compound  system  method  remark  result
hydroxylated α-cristobalite SiO2(101) (single silanols, 4.9 OH/nm²)  band of the Si-O stretch of OH bonded to Hf and Si (one mode per cell) at the reacting site after the step O-HfCl3* + MeOH → O-HfCl2(OMe)* + HCl (earlier: HfCl4 binds at O-H and loses Cl as HCl), in-plane cell area of 1.6 nm²  PBEsol  not checked against measurements; the product may have lower forms; rough, from few k-points  total in-plane IR intensity per cell (both components added) 200 km/mol
Si(110) surface with all other sites capped by H  band of the rock of GeH3 bonded to Ge (mixed with the motion of the slab's own bonds; one mode per cell) at the reacting site after the step Ge2H6(g) → Ge2H5* + H* (at two bonded surface atoms (bare Si and bare Si)), in-plane cell area of 1.3 nm²  PBEsol  not checked against measurements; the product may have lower forms  infrared intensity I⊥ (per cell, field perpendicular to the surface plane) 9.5 km/mol
amorphous InGaZnO4 slab bearing 6.9 OH per square nanometer of surface  band of the Si-O stretch of O bonded to Ga and Si (mixed with the scissor of SiH2 bonded to two O; one mode per cell) at the reacting site after the step O-SiH3* + H2O → O-SiH2(OH)* + H2 (earlier: SiH3(NiPr2) binds at O-H and loses NiPr2 as HNiPr2), in-plane cell area of 1.2 nm²  PBEsol  not checked against measurements; one small patch, and a learned potential made the glass; the product may have lower forms; rough, from few k-points  total in-plane IR intensity per cell (both components added) 300 km/mol
(0001) surface of β-Si3N4 bearing 6.0 NH2 and 6.0 NH per square nanometer  band of the antisymmetric C-H stretch of CH3 bonded to O (4 modes per cell) at the reacting site after the step N-H* + Si(nPr)(OMe)3 → N-Si(nPr)(OMe)2* + MeOH, in-plane cell area of 1.5 nm²  PBEsol  not checked against measurements; the product may have lower forms  infrared intensity I⊥ (per cell, field perpendicular to the surface plane) 11 km/mol